Calculated properties

the reaction MoCp(CO)2(NO)* → MoCp(CO)2* + NO* on Mo(110) precovered with 1.7 (Cp) per nm² (1.75 nm² cell) was studied in harmonic transition-state theory on optB88-vdW//rev-vdW-DF2 (remark: the same calculation in rev-vdW-DF2 missed its lab check on clean surfaces' barriers; an adsorbed state may be short-lived; it may split as it lands; the barrier may be too high, as the path starts above the reactants' lowest state; may be too fast, as any rise to the separated fragments isn't counted), where its 200 °C forward rate constant, log10(k/s⁻¹) equals 5.2, its 300 °C forward rate constant, log10(k/s⁻¹) equals 6.6 and its 400 °C forward rate constant, log10(k/s⁻¹) equals 7.5.

Within harmonic transition-state theory on RPBE//rev-vdW-DF2, the reaction CHCHCCHO* → CHCHCCH* + O* on Cu(111) is found to have a 200 °C forward rate constant, log10(k/s⁻¹) of -8.8, a 300 °C forward rate constant, log10(k/s⁻¹) of -5.0, a 400 °C forward rate constant, log10(k/s⁻¹) of -2.3 and a log10 of the site-normalized backward rate constant in s⁻¹ at unit coverages, 300 °C of 4.4.

the reaction CF2C(O)O* → CFC(O)O* + F* on Rh(211) was studied in harmonic transition-state theory on optB88-vdW//rev-vdW-DF2 (remark: the same calculation in rev-vdW-DF2 missed its lab check on barriers), where its 200 °C forward rate constant, log10(k/s⁻¹) equals 6.1, its 300 °C forward rate constant, log10(k/s⁻¹) equals 7.3, its 400 °C forward rate constant, log10(k/s⁻¹) equals 8.2 and its log10 of the site-normalized backward rate constant in s⁻¹ at unit coverages, 300 °C equals 1.4.

the reaction CH3OH* + O* → CH3O* + OH* on Ru(0001) precovered with 11.8 O per nm² (1.02 nm² cell) was studied in harmonic transition-state theory on optB88-vdW//rev-vdW-DF2 (remark: the same calculation in rev-vdW-DF2 missed its lab check on clean surfaces' barriers), where its log10 of the forward reaction rate per site in s⁻¹ at unit coverages and 200 °C equals 8.0, its log10 of the forward reaction rate per site in s⁻¹ at unit coverages and 300 °C equals 8.7, its log10 of the forward reaction rate per site in s⁻¹ at unit coverages and 400 °C equals 9.3 and its log10 of the site-normalized backward rate constant in s⁻¹ at unit coverages, 300 °C equals 8.7.

SiCl3I(ads) → SiCl2I(ads) + Cl(ads) on Ni-terminated δ-Ni2Si(100) (axes b < a < c) was studied in harmonic transition-state theory on optB88-vdW//rev-vdW-DF2 (remark: the same calculation in rev-vdW-DF2 missed its lab check on barriers; the saddle is mainly another motion than the bond's breaking), where its 200 °C forward rate constant, log10(k/s⁻¹) equals 8.9, its 300 °C forward rate constant, log10(k/s⁻¹) equals 9.6, its 400 °C forward rate constant, log10(k/s⁻¹) equals 10.0 and its log10 of the reactive sticking coefficient at 300 °C equals 0.0.

Within harmonic transition-state theory on optB88-vdW//rev-vdW-DF2, CH3Br* dissociation to CH3* + Br* over ε-TaN(10-11) with N termination (remark: the same calculation in rev-vdW-DF2 missed its lab check on barriers) is found to have a 200 °C forward rate constant, log10(k/s⁻¹) of 12.5, a 300 °C forward rate constant, log10(k/s⁻¹) of 12.7, a 400 °C forward rate constant, log10(k/s⁻¹) of 12.9, a log10 of the site-normalized backward rate constant in s⁻¹ at unit coverages, 300 °C of -9.1 and a log10 of the reactive sticking coefficient at 300 °C of 0.0.

Within harmonic transition-state theory on rev-vdW-DF2, *Al(C2H5)Cl2 → *Al(C2H5)Cl + *Cl on Al3Ta(110) (Al-terminated) (remark: this method missed its lab check on barriers) is found to have a 200 °C forward rate constant, log10(k/s⁻¹) of 7.9, a 300 °C forward rate constant, log10(k/s⁻¹) of 8.9, a 400 °C forward rate constant, log10(k/s⁻¹) of 9.5, a log10 of the site-normalized backward rate constant in s⁻¹ at unit coverages, 300 °C of 12.2 and a log10 of the reactive sticking coefficient at 300 °C of 0.0.

Al(CH2CHCH2)I(a) → Al(CH2CHCH2)(a) + I(a) on RhAl(110)-Al/Rh was studied in harmonic transition-state theory on r2SCAN+rVV10//rev-vdW-DF2 (remark: the same calculation in rev-vdW-DF2 missed its lab check on barriers; DFT didn't follow the whole path), where its 200 °C forward rate constant, log10(k/s⁻¹) equals 11.9, its 300 °C forward rate constant, log10(k/s⁻¹) equals 12.0, its 400 °C forward rate constant, log10(k/s⁻¹) equals 12.2 and its log10 of the site-normalized backward rate constant in s⁻¹ at unit coverages, 300 °C equals 8.9.